We ran GGA-PBEsol on trigonal SrGaSiH(11-20) surface (P3m1) (slab thickness = 4.2 Å) and found that its E_vac − E_VBM is 3.9 eV.
When neutral V(Cu) (site 2 of 2) in orthorhombic tricopper silicide (Pmmn) (32-atom host supercell, Si-rich regime) is calculated with HSE (remark: doubtful: it includes the strain energy of another functional's geometry), the defect formation energy is 0.7 eV.
We ran mTASK on Ce(La) in monoclinic MgLa2TiO6 (P2_1/c) (1-in-8 replacement) and found that its M_tot per cell is 1 μB and its maximum atom-resolved spin moment is 0.925 μB.
We ran r2SCAN+SOC on a two-dimensional crystal of V2Se3 and found that its electron affinity is 5.1 eV.
Experiment gives SnO2 (P42/mnm) a band gap of 3.5 eV (approximate). We ran HSE06@PBE on tetragonal rutile tin(IV) oxide and found that its computed VBM–CBM gap is 2.7 eV.
We ran r²SCAN on Sb(S) (next to 1 Ag, 1 Ge and 2 Rh) in orthorhombic AgRhGeS4 (Imma) (1-in-16 replacement) (remark: doubtful) and found that its M_tot per cell is 0.224 μB and its maximum atom-resolved spin moment is 0.031 μB.
When Ru(Cr) in cubic CrIr3 (Pm-3m) (1-in-8 replacement) is calculated with r2SCAN+rVV10, the DOS near EF (about ±0.4 eV) is 0.687 states/eV per atom, the spin polarization around the Fermi energy is 30.89 % and the maximum atom-resolved spin moment is 2.460 μB.
When Sr(Ca) in orthorhombic CaCuIn2 (Cmcm) (1-in-8 replacement) is calculated with vdW-DF2, the DOS near EF (about ±0.4 eV) is 0.378 states/eV per atom.
We ran r²SCAN on Mn2SnPb3 (Fmm2) and found that its computed VBM–CBM gap is 0.0 eV.
When Hg(Cd) (next to 4 Se) in monoclinic Cd3Zn2Se2Te3 (Cm) (1-in-9 replacement) is calculated with AM05, the computed widest DOS gap near the Fermi level EF is 0.222 eV and the computed energy of the lowest unoccupied state relative to the highest occupied state is 0.222 eV.
We ran GGA-PBEsol on the (11-20) surface of KN3 (R-3m) (6.2 Å film) and found that its electron affinity is 1.0 eV.
We ran r²SCAN on hexagonal La3AuAl3Si2(10-10) surface (P-62m) (slab thickness = 12.5 Å) and found that its ⟨dNN⟩ is 2.778 Å, its geometric slab thickness excluding atomic radii is 11.72 Å and its minimum interatomic distance is 2.534 Å.